Crystal	Case	Functional	Remark	Mean chain tilt from the substrate normal [degrees]
pristine Rh(111)	ordered monolayer of the carboxylic acid C12H24O2 (R-COOH → RCOO* + ½ H2, R = undecyl), 4.6 molecules per square nanometre, with 2 in the computational cell	rev-vdW-DF2	this kind of calculation missed its lab check; such tilts were far too large	36
unmodified RuAl (110) surface	ordered monolayer of the phosphonic acid C11H23O3P (R-PO(OH)2 → RPO3H* + ½ H2, R = undec-10-enyl), 3.19 molecules per square nanometre, with 2 in the computational cell	rev-vdW-DF2	this kind of calculation missed its lab check; r2SCAN+rVV10's magnetism here may be an artefact; such tilts were far too large	58.5
wurtzite ZnO, clean (10-10) surface	ordered monolayer of the carboxylic acid C13H26O2 (R-COOH → RCOO* + H*, R = dodecyl, H* on a surface anion), 4.47 molecules per square nanometre, with 3 in the computational cell	rev-vdW-DF2	this kind of calculation missed its lab check; such tilts were far too large	37.7